Formula	Symmetry	Case	Theory	Result
γ-Nb$_4$N$_3$	-	+3% equibiaxial strain in (001)	r2SCAN	density of states within about 0.2 eV of the Fermi level 0.394 states/eV per atom
LaLuAl$_2$O$_6$	P4/mmm, No. 123	-	MACE-MPA-0+D3(BJ) (machine-learned potential)	shear modulus (Hill average) 130.4 GPa; Young's modulus (Hill average) 321.8 GPa; elastic constant C11 348.4 GPa; elastic constant C12 134.8 GPa; elastic constant C13 119.7 GPa; elastic constant C33 368.1 GPa